Relaxed structures from a DFT study of the reaction Sb2(g) → Sb2* (adsorption of a growth species) on clean GaAs(001)-c(4×4)α

They can include metastable forms and reference structures, such as a clean host or a free molecule. Learned potentials proposed many of the starting structures, and made any amorphous part.

A slab (As35Ga27H12Sb2), relaxed in r2SCAN+rVV10 with the first 28 atoms held:
76
Lattice="11.2954 0 0 0 11.2954 0 0 0 25" pbc="T T F"
H 0.589 0.589 6
H 6.237 0.589 6
H 2.235 2.235 6
H 7.882 2.235 6
H 5.058 5.058 6
H 10.706 5.058 6
H 0.589 6.237 6
H 6.237 6.237 6
H 2.235 7.882 6
H 7.882 7.882 6
H 5.058 10.706 6
H 10.706 10.706 6
As 1.412 1.412 6.994
As 7.06 1.412 6.994
As 4.236 4.236 6.994
As 9.883 4.236 6.994
As 1.412 7.06 6.994
As 7.06 7.06 6.994
As 4.236 9.883 6.994
As 9.883 9.883 6.994
Ga 2.824 0 8.406
Ga 8.472 0 8.406
Ga 0 2.824 8.406
Ga 5.648 2.824 8.406
Ga 2.824 5.648 8.406
Ga 8.472 5.648 8.406
Ga 0 8.472 8.406
Ga 5.648 8.472 8.406
As 9.871 1.441 9.825
As 4.234 1.455 9.81
As 1.458 4.225 9.823
As 7.11 4.199 9.824
As 4.207 7.094 9.811
As 9.881 7.104 9.808
As 1.429 9.891 9.808
As 7.103 9.892 9.83
Ga 0.012 0.023 11.235
Ga 5.702 0.079 11.216
Ga 5.621 5.614 11.165
Ga 0.029 5.685 11.19
Ga 2.895 8.581 11.232
Ga 2.899 2.878 11.265
Ga 8.56 2.878 11.298
Ga 8.611 8.6 11.251
As 7.116 7.073 12.432
As 1.489 1.415 12.614
As 1.403 7.183 12.576
As 4.243 10.032 12.63
As 7.115 1.476 12.707
As 4.281 4.233 12.73
As 10.029 4.248 12.685
As 9.957 9.971 12.785
Ga 5.83 8.615 13.756
Ga 2.771 5.736 13.935
Ga 8.434 5.654 13.876
Ga 0.117 2.723 14.123
Ga 2.797 0.049 14.18
Ga 8.653 0.255 14.202
Ga 5.637 2.759 14.214
Ga 0.231 8.645 14.189
As 4.378 7.155 15.119
As 9.811 7.105 15.287
As 7.119 9.877 15.364
As 1.415 4.417 15.493
As 7.085 4.368 15.509
As 4.221 1.395 15.689
As 10.163 1.401 15.769
As 1.378 10.093 15.769
Ga 9.275 3.589 16.158
Ga 3.513 9.118 16.353
Ga 6.363 6.453 16.58
As 10.843 5.438 16.803
As 8.183 8.175 16.835
As 5.346 10.781 16.857
Sb 3.264 3.895 17.276
Sb 4.016 6.671 17.81

A slab (As35Ga27H12Sb2), relaxed in r2SCAN+rVV10 with the first 28 atoms held:
76
Lattice="11.2954 0 0 0 11.2954 0 0 0 25" pbc="T T F"
H 0.589 0.589 6
H 6.237 0.589 6
H 2.235 2.235 6
H 7.882 2.235 6
H 5.058 5.058 6
H 10.706 5.058 6
H 0.589 6.237 6
H 6.237 6.237 6
H 2.235 7.882 6
H 7.882 7.882 6
H 5.058 10.706 6
H 10.706 10.706 6
As 1.412 1.412 6.994
As 7.06 1.412 6.994
As 4.236 4.236 6.994
As 9.883 4.236 6.994
As 1.412 7.06 6.994
As 7.06 7.06 6.994
As 4.236 9.883 6.994
As 9.883 9.883 6.994
Ga 2.824 0 8.406
Ga 8.472 0 8.406
Ga 0 2.824 8.406
Ga 5.648 2.824 8.406
Ga 2.824 5.648 8.406
Ga 8.472 5.648 8.406
Ga 0 8.472 8.406
Ga 5.648 8.472 8.406
As 9.874 1.435 9.815
As 4.232 1.462 9.817
As 1.462 4.232 9.817
As 7.102 4.2 9.821
As 4.2 7.102 9.821
As 9.888 7.102 9.818
As 1.435 9.874 9.814
As 7.102 9.888 9.818
Ga 0 0 11.216
Ga 5.694 0.06 11.202
Ga 5.631 5.631 11.166
Ga 0.06 5.694 11.203
Ga 8.592 8.592 11.246
Ga 2.91 2.91 11.267
Ga 8.566 2.877 11.277
Ga 2.878 8.566 11.276
As 7.098 7.098 12.444
As 1.448 1.448 12.56
As 10.027 4.257 12.648
As 4.257 10.026 12.646
As 7.144 1.428 12.662
As 4.28 4.279 12.747
As 1.427 7.145 12.661
As 9.947 9.947 12.776
Ga 8.464 5.683 13.838
Ga 5.684 8.466 13.837
Ga 2.74 0.086 14.09
Ga 0.086 2.738 14.091
Ga 5.76 2.828 14.101
Ga 2.83 5.763 14.097
Ga 8.63 0.194 14.208
Ga 0.194 8.63 14.208
As 7.137 4.384 15.404
As 4.384 7.139 15.402
As 9.795 7.072 15.357
As 7.072 9.796 15.357
As 4.277 1.44 15.509
As 1.44 4.282 15.506
As 10.159 1.355 15.73
As 1.354 10.161 15.729
Ga 9.256 3.523 16.103
Ga 3.523 9.258 16.103
As 10.863 5.323 16.819
Ga 6.201 6.204 16.81
As 5.323 10.864 16.818
As 8.06 8.06 16.921
Sb 3.12 3.136 17.521
Sb 4.845 4.864 18.659

A slab (As35Ga27H12Sb2), relaxed in r2SCAN+rVV10 with the first 28 atoms held:
76
Lattice="11.2954 0 0 0 11.2954 0 0 0 25" pbc="T T F"
H 0.589 0.589 6
H 6.237 0.589 6
H 2.235 2.235 6
H 7.882 2.235 6
H 5.058 5.058 6
H 10.706 5.058 6
H 0.589 6.237 6
H 6.237 6.237 6
H 2.235 7.882 6
H 7.882 7.882 6
H 5.058 10.706 6
H 10.706 10.706 6
As 1.412 1.412 6.994
As 7.06 1.412 6.994
As 4.236 4.236 6.994
As 9.883 4.236 6.994
As 1.412 7.06 6.994
As 7.06 7.06 6.994
As 4.236 9.883 6.994
As 9.883 9.883 6.994
Ga 2.824 0 8.406
Ga 8.472 0 8.406
Ga 0 2.824 8.406
Ga 5.648 2.824 8.406
Ga 2.824 5.648 8.406
Ga 8.472 5.648 8.406
Ga 0 8.472 8.406
Ga 5.648 8.472 8.406
As 9.867 1.449 9.811
As 4.232 1.462 9.807
As 1.465 4.24 9.83
As 7.088 4.214 9.804
As 4.206 7.097 9.83
As 9.886 7.103 9.816
As 1.439 9.86 9.813
As 7.104 9.879 9.83
Ga 0.019 0.021 11.186
Ga 5.672 0.048 11.195
Ga 5.659 5.649 11.187
Ga 0.061 5.716 11.211
Ga 2.946 2.928 11.266
Ga 8.531 2.894 11.25
Ga 2.858 8.532 11.289
Ga 8.572 8.553 11.268
As 1.502 1.444 12.527
As 7.124 7.044 12.541
As 7.089 1.473 12.633
As 9.953 4.309 12.605
As 4.219 10.014 12.635
As 1.435 7.117 12.735
As 10 9.918 12.708
As 4.364 4.257 12.771
Ga 5.636 8.461 13.824
Ga 0.083 2.816 13.895
Ga 8.518 0.05 14.011
Ga 8.575 5.717 14.035
Ga 2.837 0.178 14.119
Ga 2.909 5.698 14.108
Ga 5.743 2.779 14.241
Ga 0.143 8.62 14.258
As 9.752 1.725 15.259
As 6.997 9.867 15.292
As 1.354 4.205 15.442
As 9.882 7.141 15.521
As 4.302 7.178 15.533
As 4.207 1.518 15.669
As 7.265 4.312 15.652
As 1.345 10.236 15.685
Ga 3.516 9.397 16.15
Ga 6.511 6.503 16.26
As 8.135 8.287 16.823
As 5.357 10.948 16.799
Ga 9.308 3.575 16.924
As 11.229 5.215 17.139
Sb 10.477 1.267 17.729
Sb 1.5 2.975 17.773

A slab (As35Ga27H12Sb2), relaxed in r2SCAN+rVV10 with the first 28 atoms held:
76
Lattice="11.2954 0 0 0 11.2954 0 0 0 25" pbc="T T F"
H 0.589 0.589 6
H 6.237 0.589 6
H 2.235 2.235 6
H 7.882 2.235 6
H 5.058 5.058 6
H 10.706 5.058 6
H 0.589 6.237 6
H 6.237 6.237 6
H 2.235 7.882 6
H 7.882 7.882 6
H 5.058 10.706 6
H 10.706 10.706 6
As 1.412 1.412 6.994
As 7.06 1.412 6.994
As 4.236 4.236 6.994
As 9.883 4.236 6.994
As 1.412 7.06 6.994
As 7.06 7.06 6.994
As 4.236 9.883 6.994
As 9.883 9.883 6.994
Ga 2.824 0 8.406
Ga 8.472 0 8.406
Ga 0 2.824 8.406
Ga 5.648 2.824 8.406
Ga 2.824 5.648 8.406
Ga 8.472 5.648 8.406
Ga 0 8.472 8.406
Ga 5.648 8.472 8.406
As 4.239 1.455 9.815
As 9.855 1.453 9.815
As 1.459 4.235 9.822
As 7.102 4.208 9.807
As 4.215 7.093 9.823
As 9.885 7.099 9.815
As 1.43 9.876 9.816
As 7.106 9.881 9.829
Ga 0 0.035 11.199
Ga 5.703 0.06 11.208
Ga 0.058 5.707 11.214
Ga 5.688 5.66 11.173
Ga 2.922 2.906 11.256
Ga 8.546 2.903 11.278
Ga 2.842 8.516 11.263
Ga 8.573 8.557 11.261
As 1.411 1.509 12.557
As 9.968 4.305 12.64
As 7.141 7.06 12.556
As 4.229 9.993 12.592
As 7.134 1.465 12.695
As 4.338 4.289 12.695
As 1.446 7.097 12.706
As 9.992 9.902 12.714
Ga 5.633 8.465 13.827
Ga 2.686 0.039 13.978
Ga 8.633 5.768 14.046
Ga 8.614 0.067 14.091
Ga 5.742 2.894 14.142
Ga 0.151 2.967 14.064
Ga 2.813 5.575 14.097
Ga 0.068 8.495 14.238
As 6.987 9.896 15.299
As 4.175 1.411 15.395
As 9.972 1.583 15.462
As 4.286 7.135 15.467
As 7.175 4.36 15.567
As 1.279 4.476 15.606
As 1.322 10.127 15.618
As 9.928 7.052 15.669
Ga 3.496 9.324 16.104
Ga 6.48 6.554 16.262
Ga 9 3.344 16.816
As 8.126 8.296 16.842
As 5.278 10.952 16.787
Sb 2.591 2.783 17.134
Sb 0.112 1.249 17.703
As 10.327 3.448 18.679

A slab (As35Ga27H12Sb2), relaxed in r2SCAN+rVV10 with the first 28 atoms held:
76
Lattice="11.2954 0 0 0 11.2954 0 0 0 25" pbc="T T F"
H 0.589 0.589 6
H 6.237 0.589 6
H 2.235 2.235 6
H 7.882 2.235 6
H 5.058 5.058 6
H 10.706 5.058 6
H 0.589 6.237 6
H 6.237 6.237 6
H 2.235 7.882 6
H 7.882 7.882 6
H 5.058 10.706 6
H 10.706 10.706 6
As 1.412 1.412 6.994
As 7.06 1.412 6.994
As 4.236 4.236 6.994
As 9.883 4.236 6.994
As 1.412 7.06 6.994
As 7.06 7.06 6.994
As 4.236 9.883 6.994
As 9.883 9.883 6.994
Ga 2.824 0 8.406
Ga 8.472 0 8.406
Ga 0 2.824 8.406
Ga 5.648 2.824 8.406
Ga 2.824 5.648 8.406
Ga 8.472 5.648 8.406
Ga 0 8.472 8.406
Ga 5.648 8.472 8.406
As 9.873 1.449 9.816
As 4.229 1.454 9.827
As 1.451 4.231 9.815
As 7.103 4.203 9.817
As 4.207 7.096 9.8
As 9.883 7.104 9.825
As 1.443 9.878 9.828
As 7.107 9.88 9.809
Ga 0.029 0.048 11.22
Ga 5.7 0.031 11.2
Ga 5.606 5.613 11.151
Ga 0.036 5.681 11.21
Ga 2.877 2.893 11.271
Ga 8.571 2.903 11.281
Ga 2.92 8.559 11.261
Ga 8.603 8.613 11.253
As 7.065 7.101 12.412
As 7.135 1.436 12.623
As 1.438 1.475 12.626
As 1.484 7.11 12.617
As 4.259 4.263 12.731
As 10.019 4.258 12.7
As 4.282 9.993 12.676
As 9.964 9.999 12.758
Ga 8.408 5.693 13.82
Ga 5.714 8.426 13.888
Ga 2.839 0.144 14.109
Ga 5.611 2.68 14.06
Ga 2.733 5.633 14.112
Ga 0.316 8.684 14.07
Ga 8.639 0.27 14.187
Ga 0.11 2.814 14.225
As 9.833 7.258 15.137
As 7.074 4.247 15.306
As 7.109 9.873 15.332
As 4.281 7.117 15.447
As 4.221 1.464 15.654
As 1.564 4.205 15.734
As 1.387 10.169 15.682
As 10.112 1.389 15.789
As 10.686 5.253 16.228
Ga 3.563 9.324 16.151
Ga 8.969 3.4 16.535
Ga 6.162 6.078 16.503
As 8.809 8.758 16.815
As 5.387 10.895 16.818
Sb 7.581 7.018 18.467
Sb 9.638 5.023 18.662

A slab (As35Ga27H12Sb2), relaxed in r2SCAN+rVV10 with the first 28 atoms held:
76
Lattice="11.2954 0 0 0 11.2954 0 0 0 25" pbc="T T F"
H 0.589 0.589 6
H 6.237 0.589 6
H 2.235 2.235 6
H 7.882 2.235 6
H 5.058 5.058 6
H 10.706 5.058 6
H 0.589 6.237 6
H 6.237 6.237 6
H 2.235 7.882 6
H 7.882 7.882 6
H 5.058 10.706 6
H 10.706 10.706 6
As 1.412 1.412 6.994
As 7.06 1.412 6.994
As 4.236 4.236 6.994
As 9.883 4.236 6.994
As 1.412 7.06 6.994
As 7.06 7.06 6.994
As 4.236 9.883 6.994
As 9.883 9.883 6.994
Ga 2.824 0 8.406
Ga 8.472 0 8.406
Ga 0 2.824 8.406
Ga 5.648 2.824 8.406
Ga 2.824 5.648 8.406
Ga 8.472 5.648 8.406
Ga 0 8.472 8.406
Ga 5.648 8.472 8.406
As 9.877 1.435 9.815
As 4.236 1.461 9.826
As 1.466 4.227 9.809
As 7.094 4.207 9.818
As 4.211 7.092 9.817
As 9.882 7.107 9.822
As 1.439 9.873 9.813
As 7.097 9.887 9.821
Ga 0.041 0.033 11.215
Ga 5.689 0.044 11.222
Ga 5.628 5.625 11.189
Ga 0.053 5.682 11.184
Ga 2.921 2.927 11.273
Ga 8.544 2.87 11.26
Ga 2.883 8.551 11.255
Ga 8.575 8.587 11.256
As 7.067 7.107 12.488
As 1.467 1.49 12.58
As 10.01 4.24 12.615
As 1.483 7.08 12.631
As 7.126 1.449 12.673
As 4.221 10.01 12.652
As 9.951 9.984 12.732
As 4.288 4.283 12.782
Ga 8.464 5.646 13.817
Ga 5.63 8.493 13.889
Ga 0.159 8.561 14.045
Ga 2.892 0.238 14.099
Ga 0.17 2.875 14.098
Ga 8.657 0.236 14.179
Ga 5.64 2.721 14.155
Ga 2.777 5.666 14.183
As 9.85 7.07 15.271
As 7.105 9.866 15.284
As 1.647 9.885 15.445
As 7.174 4.269 15.471
As 4.329 7.174 15.523
As 10.218 1.398 15.671
As 4.243 1.457 15.72
As 1.481 4.232 15.678
Ga 9.385 3.574 16.155
Ga 6.507 6.461 16.178
As 10.922 5.421 16.808
As 8.206 8.184 16.785
Ga 3.63 9.185 16.776
As 5.484 10.918 16.843
Sb 0.39 10.24 17.736
Sb 2.413 9.182 19.121

A slab (As35Ga27H12Sb2), relaxed in r2SCAN+rVV10 with the first 28 atoms held:
76
Lattice="11.2954 0 0 0 11.2954 0 0 0 25" pbc="T T F"
H 0.589 0.589 6
H 6.237 0.589 6
H 2.235 2.235 6
H 7.882 2.235 6
H 5.058 5.058 6
H 10.706 5.058 6
H 0.589 6.237 6
H 6.237 6.237 6
H 2.235 7.882 6
H 7.882 7.882 6
H 5.058 10.706 6
H 10.706 10.706 6
As 1.412 1.412 6.994
As 7.06 1.412 6.994
As 4.236 4.236 6.994
As 9.883 4.236 6.994
As 1.412 7.06 6.994
As 7.06 7.06 6.994
As 4.236 9.883 6.994
As 9.883 9.883 6.994
Ga 2.824 0 8.406
Ga 8.472 0 8.406
Ga 0 2.824 8.406
Ga 5.648 2.824 8.406
Ga 2.824 5.648 8.406
Ga 8.472 5.648 8.406
Ga 0 8.472 8.406
Ga 5.648 8.472 8.406
As 9.862 1.448 9.814
As 4.244 1.457 9.824
As 1.461 4.231 9.824
As 7.087 4.21 9.81
As 4.208 7.096 9.814
As 9.884 7.106 9.817
As 1.441 9.869 9.81
As 7.102 9.89 9.828
Ga 0.005 0.011 11.188
Ga 5.695 0.052 11.233
Ga 5.628 5.629 11.18
Ga 0.055 5.703 11.201
Ga 2.939 2.927 11.265
Ga 8.532 2.887 11.262
Ga 2.896 8.562 11.261
Ga 8.571 8.569 11.26
As 1.48 1.438 12.523
As 7.071 7.088 12.487
As 9.915 4.337 12.62
As 1.464 7.129 12.648
As 7.121 1.478 12.696
As 9.982 9.922 12.739
As 4.272 9.983 12.66
As 4.306 4.279 12.778
Ga 0.069 2.838 13.875
Ga 5.659 8.407 13.935
Ga 8.38 5.716 13.978
Ga 8.533 0.048 14.115
Ga 2.785 0.084 14.066
Ga 2.947 5.854 14.121
Ga 5.779 2.881 14.228
Ga 0.204 8.582 14.183
As 1.329 4.35 15.333
As 9.806 7.153 15.356
As 7.079 9.789 15.378
As 4.24 1.414 15.545
As 10.012 1.57 15.467
As 7.001 4.516 15.636
As 4.458 7.073 15.613
As 1.383 10.136 15.673
Ga 3.545 9.224 16.101
Ga 9.168 3.694 16.168
As 10.878 5.373 16.801
As 5.319 10.852 16.826
As 8.288 8.301 16.927
Sb 2.374 2.89 17.253
Ga 6.311 6.379 17.513
Sb 0.192 1.236 17.628

A slab (As35Ga27H12Sb2), relaxed in r2SCAN+rVV10 with the first 28 atoms held:
76
Lattice="11.2954 0 0 0 11.2954 0 0 0 25" pbc="T T F"
H 0.589 0.589 6
H 6.237 0.589 6
H 2.235 2.235 6
H 7.882 2.235 6
H 5.058 5.058 6
H 10.706 5.058 6
H 0.589 6.237 6
H 6.237 6.237 6
H 2.235 7.882 6
H 7.882 7.882 6
H 5.058 10.706 6
H 10.706 10.706 6
As 1.412 1.412 6.994
As 7.06 1.412 6.994
As 4.236 4.236 6.994
As 9.883 4.236 6.994
As 1.412 7.06 6.994
As 7.06 7.06 6.994
As 4.236 9.883 6.994
As 9.883 9.883 6.994
Ga 2.824 0 8.406
Ga 8.472 0 8.406
Ga 0 2.824 8.406
Ga 5.648 2.824 8.406
Ga 2.824 5.648 8.406
Ga 8.472 5.648 8.406
Ga 0 8.472 8.406
Ga 5.648 8.472 8.406
As 9.877 1.439 9.814
As 4.218 1.465 9.825
As 1.469 4.223 9.82
As 7.094 4.207 9.818
As 4.209 7.094 9.819
As 9.89 7.092 9.812
As 1.437 9.882 9.821
As 7.102 9.89 9.811
Ga 0.038 0.052 11.228
Ga 5.688 0.053 11.193
Ga 5.621 5.618 11.19
Ga 0.064 5.688 11.194
Ga 8.586 8.579 11.226
Ga 2.898 2.904 11.306
Ga 8.545 2.87 11.257
Ga 2.88 8.549 11.261
As 7.091 7.099 12.459
As 9.988 4.261 12.622
As 4.236 10.025 12.628
As 1.424 1.5 12.664
As 7.108 1.458 12.65
As 1.47 7.099 12.652
As 9.988 9.929 12.704
As 4.297 4.261 12.785
Ga 8.492 5.691 13.846
Ga 5.64 8.464 13.828
Ga 8.574 0.095 14.065
Ga 2.877 0.188 14.127
Ga 2.746 5.625 14.15
Ga 0.242 8.627 14.13
Ga 5.691 2.753 14.192
Ga 0.139 3.002 14.158
As 9.87 7.141 15.279
As 7.074 9.833 15.293
As 7.24 4.333 15.45
As 4.303 7.119 15.474
As 9.96 1.426 15.561
As 1.442 10.12 15.627
As 4.254 1.481 15.712
As 1.462 4.263 15.754
Ga 3.62 9.331 16.133
Ga 6.516 6.487 16.178
As 8.215 8.229 16.808
As 5.422 10.9 16.828
Ga 9.233 3.841 16.878
As 10.998 5.609 16.871
Sb 10.89 0.166 17.64
Sb 8.437 1.589 17.845
